Calculated properties

| formula | symmetry | system | functional | remark | result |
|---|---|---|---|---|---|
| bare NiAl(110) | - | Pt atom (in a molecule with no bond to the surface; bonded to 8 C) of intact adsorbed Pt(MeCp)Me3, coverage 1.08 per nm² | RPBE ΔSCF on r2SCAN+rVV10 geometries | its lab check passed, but had no case like this; its calibration, in a metal, may not carry over; a charge-transfer final state, so the main line may lie higher; less sure for a transition metal in a compound | E_B(Pt 4f7/2) (E_F = 0, calibrated to one experimental line) 73.32 eV |
| Al diffusion along the coincidence interface of Cu(001) with TiN(001) | - | 13:9 surface unit cells, twist angle 33.7°, in-plane strain in TiN of 1.5% and 1.5% | PBEsol | the same calculation in r2SCAN missed its lab check; an idealized interface | energy barrier for migration along [110] of the pair formed by Al on a Cu site and a Cu vacancy 1.08 eV; energy barrier for migration along [-110] of the pair formed by Al on a Cu site and a Cu vacancy 1.08 eV; Al interstitial/interstitialcy migration energy, [110] direction 1.18 eV; Al interstitial/interstitialcy migration energy, [-110] direction 1.18 eV |
| arsenic vacancy near the interface between Al2O3 and In-terminated InAs(001) | - | 5.1 Å deep in InAs, measured from interface 1 (upper cation-terminated (001) face of InAs against Al2O3), 4 In neighbours | HSE06 | one site in one model; this method missed its lab check | isotropic 115In hyperfine splitting constant of the atom bearing the most spin density, in the 0 charge state 3263.6 MHz |
| zirconium silicate | I4_1/amd | nitrogen on the oxygen site, charge +3, spin 1, about C1 symmetry, nucleus: Zr with 8 O at 2.02 to 2.71 Å, 3.68 Å from the atom with the most spin | PBEsol on HSE06 geometries | this charge is never the stable one; a lower, rearranged state exists; the isotropic part is numerically unsure by about 3 MHz; the isotropic part lacks core polarization | isotropic ⁹¹Zr HFCC -1.67 MHz |
| bare (111)-oriented platinum surface | - | ordered monolayer of the phosphonic acid C8H19O3P (R-PO(OH)2 → RPO3H* + ½ H2, R = octyl), 5 molecules/nm², 1 per cell | rev-vdW-DF2 | this kind of calculation missed its lab check; such changes were mostly too negative; includes a rearrangement of the surface | work-function modification Δϕ due to the coating -2.33 eV |
| loss of one O atom from adsorbed MoO2I2 to the Mo(321) surface, leaving MoOI2* and O*, at an iodine precoverage of 5.4 atoms per nm² | - | 1.11 nm² surface supercell | harmonic transition-state theory on r2SCAN+rVV10//rev-vdW-DF2 | the same calculation in rev-vdW-DF2 missed its lab check on clean surfaces' barriers; the barrier may be far too high, as the path may not begin at the reactant's lowest pose; may be too fast, as any rise to the separated fragments isn't counted | log10(reaction probability per collision from the gas) at 300 °C, site blocking by the layer ignored 0.0 |
| bare (110)-oriented tantalum surface | - | ordered monolayer of the sulfonic acid C18H38O3S (R-SO3H → RSO3* + ½ H2, R = octadecyl) | optB88-vdW on rev-vdW-DF2 geometries | this kind of calculation missed its lab check | grafting density giving the lowest per-molecule energy (of 3.72, 4.35 and 5.21) 3.72 molecules/nm² |
| magnesium oxide | Fm-3m | pair made of boron on the magnesium site and interstitial hydrogen, charge +1, spin 1/2, about Cs symmetry, nucleus: O with 1 B at 1.51 Å and 5 Mg at 2.10 to 2.38 Å, 1.51 Å from the atom with the most spin, mean of 2 alike | HSE06 | this charge is never the stable one | integrated p spin density inside the atomic PAW sphere 0.038 electrons |
| bare, unpassivated (110) GaAs | - | surface Ga atom (bonded to 3 As, and to O of the adsorbate; 0.4 Å below the adsorbate-free surface's top heavy atom; one of 2 alike) beside intact adsorbed O3, surface coverage 0.74 nm⁻² | r2SCAN ΔSCF on r2SCAN+rVV10 geometries | its lab check passed, but had no case like this; at best metastable, as a reacted form is lower; a bond of the surface opens | Ga 2p3/2 BE shift from the substrate signal 0.27 eV; initial-state Ga 2p3/2 chemical shift referenced to the substrate signal -0.11 eV; final-state term of ΔE_B(Ga 2p3/2) relative to the substrate peak 0.38 eV |
| 4H-SiC | P63mc | Si on C's site next to Ti on Si's site, 4H polytype, charge +1, C3v symmetry, atom: the defect's Si, with 3 Si and 1 Ti as neighbours | r2SCAN | - | largest principal self-force constant with all other atoms frozen 21.9 eV/Å²; second-largest eigenvalue of the single-atom Hessian (all other atoms frozen) 21.7 eV/Å²; on-site IFC (softest axis, other atoms fixed) 16.0 eV/Å² |
| Al-site-doped AlAs (F-43m) with 3.4×10²⁰ Be atoms per cm³ (1.56% of that sublattice) | - | periodic dopants in charge state q = 0, undoped lattice parameters from r2SCAN, w/o SOC | LAK on r2SCAN geometries | the same calculation in HSE06 missed its lab check | calculated change in the gap between the host-like VBM and CBM on doping -0.023 eV |
| non-crystalline In-Zn oxide of metal composition In:Zn = 1:2 | - | O atom (of a hydroxyl; neighbours Zn at 1.93 Å (which has 4 O), Zn at 2.00 Å (5 O); H at 0.962 Å; 0.96 Å from the defect) at interstitial H (charge -1; as a hydroxyl; nearest metals Zn at 2.4 Å, Zn at 2.5 Å, In at 2.9 Å, Zn at 3.0 Å and In at 3.1 Å) | r2SCAN | not checked against measurements; a learned potential made the glass; it may ionize in a larger cell; metals trap two of the electrons, and in HSE06 such forms are almost never as stable as charge +1; includes a lasting rearrangement of the glass; without the cell's charged background, about 0.2 eV higher per unit of positive charge; with the core hole its sign may differ | O 1s binding energy shift without final-state effects, relative to the O average in the defect-free film 0.44 eV; O 1s BE shift (initial state only, same atom, defective minus pristine) 0.57 eV |
| Zn2SnO4 (P4122) with Zr on 3.12% of the Zn sites (7.7×10²⁰ cm⁻³) | - | periodic array of neutral dopants, site beside 6 O, at the undoped r2SCAN lattice, site symmetry 2, no spin-orbit coupling | TASK on r2SCAN geometries | not checked against measurements; another form is close in energy, and other methods may prefer it | rigid-band Fermi level above the CBM of the pristine host at the same electron density 1.286 eV; Fermi-level density of states N(E_F) for the same number of electrons in rigid host bands 2.3e+21 per eV per cm³ |
| Si dangling bond (backed by three O) with added F near the interface of nitrided SiO2 on Si0.75Ge0.25(110) strained to Si | - | at a depth of 6.1 Å in amorphous SiO2 from interface 1 | HSE06 | one site in one model; the site was built around H, so may be tight; a lower structure may be missing; not checked against measurements | reaction energy ΔE of passivation by atom exchange with F2 molecules, for a Fermi level in the middle of the Si0.75Ge0.25 band gap (ΔE < 0 if exothermic) -6.14 eV; reaction energy for defect + HF → passivated defect + 1/2 H2 (negative if exothermic), Fermi level at midgap of Si0.75Ge0.25 -3.24 eV |
| OH-terminated α-Al2O3(0001) with 15.3 bridging OH nm⁻² | - | band of the bend of OH bonded to two Al and Hf (the higher in wavenumber of 2 such; 2 modes per cell) at the reacting site before the step O-H* + O-Hf(OH)3* → (O)2Hf(OH)2* + H2O (earlier: HfCl4 binds at O-H and loses Cl as HCl, then H2O replaces the grafted group's Cl with OH, releasing HCl (three times)), 1.4 nm² supercell | PBEsol | not checked against measurements; rough, from few k-points | sum of the two in-plane components of the infrared intensity per cell 200 km/mol |
| amorphous In-Ga oxide (In:Ga = 1:1) | - | In atom (bonded to 6 O; 3.90 Å from the defect) at an O vacancy holding one H (charge -1; as H on metal; the missing O was bonded to 3 In and 1 Ga; nearest metals Ga at 1.7 Å, In at 2.0 Å, In at 2.4 Å, In at 2.7 Å and In at 2.9 Å) | r2SCAN | not checked against measurements; a learned potential made the glass; the structure isn't a minimum in HSE06; it may ionize in a larger cell; metals trap two of the electrons, and in HSE06 such forms are almost never as stable as charge +1; without the cell's charged background, about 0.2 eV higher per unit of positive charge; with the core hole its sign may differ | In 1s binding energy shift without final-state effects, relative to the In average in the defect-free film 0.51 eV; In 1s BE shift (initial state only, same atom, defective minus pristine) 0.07 eV |
| hydroxylated monoclinic ZrO2(-111), with 4.5 bridging OH per nm² | - | N atom (in C4H13N2Si; bonded to 2 C and Si) of the adsorbed product of the step O-H* + SiH(NMe2)3 → O-SiH(NMe2)2* + HNMe2, coverage 0.75 per nm² | r2SCAN ΔSCF on r2SCAN+rVV10 geometries | its lab check passed, but had no case like this; the product may have lower forms | binding energy E_b of the nitrogen 1s level with respect to the vacuum level of the surface without adsorbates (calibrated to one measured line) 403.57 eV |
| Si-site C complexed with F in the vicinity of the interface between SiO2 and basal-plane 4H-SiC | - | distance from interface 1 3.2 Å, within 4H-SiC, (0001) Si-face in contact with SiO2 | HSE06 | one site in one model; its depth differs with its charge; this method missed its lab check | C-13 Fermi contact hyperfine constant A_iso of the most spin-polarized atom, charge state 0 105.0 MHz |
| amorphous indium gallium zinc oxide with an atomic ratio of In:Ga:Zn = 1:2:1 | - | O atom (bonded to 1 In, 1 Ga and 2 Zn; 3.60 Å from the defect) at an O vacancy with one H 2.3 Å away (charge -1; as H on metal; the missing O was bonded to 1 In, 2 Ga and 1 Zn; the metals nearest to the vacant site are Ga at 1.6 Å, In at 1.7 Å, Ga at 2.5 Å, Zn at 2.6 Å and In at 3.7 Å) | LAK on r2SCAN geometries | such values missed their lab check; a learned potential made the glass; metals trap two of the electrons, and in HSE06 such forms are almost never as stable as charge +1 | ¹⁷O quadrupole coupling constant (C_Q) 1.42 MHz |
| amorphous indium gallium zinc oxide with an atomic ratio of In:Ga:Zn = 1:1:2 | - | Zn atom (bonded to 4 O; 2.35 Å from the defect) at an O vacancy with one H 3.1 Å away (charge -1; as H on metal; the missing O was bonded to 1 In, 1 Ga and 2 Zn; the metals nearest to the vacant site are In at 1.7 Å, In at 2.1 Å, Zn at 2.2 Å, Ga at 2.7 Å and Zn at 3.2 Å) | HSE06 on r2SCAN geometries | such values missed their lab check; a learned potential made the glass; metals trap two of the electrons, and in HSE06 such forms are almost never as stable as charge +1; includes a lasting rearrangement of the glass | ⁶⁷Zn NMR quadrupolar coupling parameter C_Q 30.2 MHz |
| Cu(111) with no preadsorbed species | - | band of the antisymmetric C-H stretch of CH3 bonded to Si (6 modes per cell) at the reacting site after the step SiMe3(NMe2) → SiMe3* + NMe2*, 0.9 nm² supercell | rev-vdW-DF2 | the product may have lower forms | mean bond distance of the stretching bonds 1.103 Å |
| Al2O3/4H-SiC(0001) | - | O atom (bonded to 4 Al at 1.78 to 2.13 Å; 3.4 Å from the defect's centre; 5.1 Å into the amorphous Al2O3 from the interface at the C face (000-1) of 4H-SiC) at an O vacancy (charge +2; 5.3 Å into the amorphous Al2O3 from the interface at the C face (000-1) of 4H-SiC) in a stack | HSE06 ΔSCF | atoms' shifts narrowly missed their lab check; one small model of the interface; includes a wider rearrangement of the stack | O 1s BE shift (reference: mean peak position inside the amorphous Al2O3, defect absent) 0.67 eV |
| hydroxylated (101) face of α-cristobalite (SiO2) bearing 4.9 Q³ silanols per nm² | - | etch step (*CH2)2(*O)SiF + H(g) → (*CH2)2SiF• + *OH (H• breaking the Si-O back bond, from the O side; CH2 in place of two of the site's O neighbours), 1.63 nm² supercell | RPBE//r2SCAN+rVV10 | r2SCAN+rVV10 missed its lab check on barriers; a lower path may exist; semilocal DFT tends to lower or remove radicals' barriers | ΔE‡ relative to the adsorbed reactants 1.67 eV; ΔE‡ measured from the separated reactants 1.70 eV; energy barrier for the reverse reaction 0.48 eV |
| amorphous Ga-Zn oxide (Ga:Zn = 1:2) | - | Zn atom (bonded to 5 O; 3.58 Å from the defect) at an O vacancy holding one H (charge +1; as H on metal; the missing O was bonded to 1 Ga and 3 Zn; nearest metals Ga at 1.8 Å, Zn at 2.3 Å, Zn at 2.4 Å, Zn at 2.5 Å and Zn at 3.6 Å) | r2SCAN | not checked against measurements; a learned potential made the glass; without the cell's charged background, about 0.2 eV higher per unit of positive charge; with the core hole its sign may differ | Zn 1s binding energy shift without final-state effects, relative to the Zn average in the defect-free film 0.20 eV; Zn 1s BE shift (initial state only, same atom, defective minus pristine) -0.11 eV |
| MgZn7Se8 | F-43m | K on Mg's site, an ordered alloy, with the pure elements as reservoirs | HSE06 | not checked against measurements | formation energy for E_F in the middle of the band gap 2.90 eV; ground-state defect charge for E_F − E_V = E_g/2 -1 e; defect formation energy of the +1 charge state for E_F at the valence band edge 2.89 eV; defect formation energy of the 0 charge state for E_F at the valence band edge 3.47 eV; defect formation energy of the -1 charge state for E_F at the valence band edge 4.15 eV |
| SiH2Cl on Si-terminated NiSi2(111) with a preadsorbed CH2CHCH2 density of 5.2 × 10¹⁴ cm⁻² | - | 1.15 nm² surface supercell | RPBE//rev-vdW-DF2 | the same calculation in rev-vdW-DF2 missed its lab check on clean surfaces; the surface itself rearranges; the layer has a lower arrangement that the search missed; the search may have missed a lower arrangement of the layer | formation energy (gas-phase references: SiH4, HCl, H2) 0.09 eV; ΔE_ads relative to the clean surface (positive = weaker adsorption) 1.05 eV |
| wurtzite GaN | P63mc | Al on Ga's site next to Li on Ga's site, charge -1, spin 1/2, about C1 symmetry, nucleus: N with 4 Ga at 1.95 to 1.96 Å, 2.99 Å from the atom with the most spin, the lower in isotropic coupling's size of 2 such | r2SCAN on HSE06 geometries | in a test radical the isotropic part was over 25% off the all-electron value | isotropic part of the nitrogen-14 hyperfine tensor 4.57 MHz; axial part b of the ¹⁴N hyperfine interaction (A∥ = a_iso + 2b) 2.72 MHz |
| non-crystalline Ga-Zn oxide of metal composition Ga:Zn = 1:1 | - | Zn atom (bonded to 4 O; 3.90 Å from the defect) at interstitial H (charge -1; as H on metal; nearest metals Zn at 1.6 Å, Zn at 1.7 Å, Ga at 3.2 Å, Ga at 3.2 Å and Ga at 3.5 Å) | r2SCAN | such values missed their lab check; a learned potential made the glass; usually not the lowest form at this charge; includes a lasting rearrangement of the glass | ⁶⁷Zn NMR quadrupolar coupling parameter C_Q 25.2 MHz; electric-field-gradient (EFG) asymmetry η 0.32 |
| Ge4SeS3 | P-1 | boron on the sulfur site, atomically ordered alloy, substitution at the 2i Wyckoff site, 3 neighbouring Ge atoms, average site–Ge distance 2.43 Å | HSE06 | this charge state isn't settled | nearest-neighbor B-Ge distance (charge state -1) 2.07 Å; displacement of B from the lattice site in charge state -1 0.26 Å; nearest-neighbor B-Ge distance (charge state -3) 2.09 Å; displacement of B from the lattice site in charge state -3 0.19 Å |
| diffusion of Mg along the coincidence interface between Rh(111) and N-terminated TiN(111) | - | 16:13 surface unit cells, twist angle 13.9°, in-plane strain in TiN of -0.4% and -0.4% | PBEsol | the same calculation in r2SCAN missed its lab check; an idealized interface | energy barrier for migration along [-101] of the pair formed by Mg on a Rh site and a Rh vacancy 2.14 eV; energy barrier for migration along [1-21] of the pair formed by Mg on a Rh site and a Rh vacancy 2.14 eV |
| surface reaction HCO* → CO* + H* over ZrSi2(021), Si-terminated, axes c < a < b | - | - | r2SCAN+rVV10//rev-vdW-DF2 | not checked against measurements | surface reaction energy ΔE, each adsorbate in its own cell -0.07 eV |
| the reaction Ti(CH3)2Cp2* → Ti(CH3)Cp2* + CH3* on Si/Ti-terminated C54-TiSi2(131) (axes a < b < c) | - | - | optB88-vdW//rev-vdW-DF2 | this method puts whole depositions too far uphill; an adsorbate's ring lies on the surface, and has nearly left its metal | surface reaction energy ΔE, each adsorbate in its own cell -1.11 eV |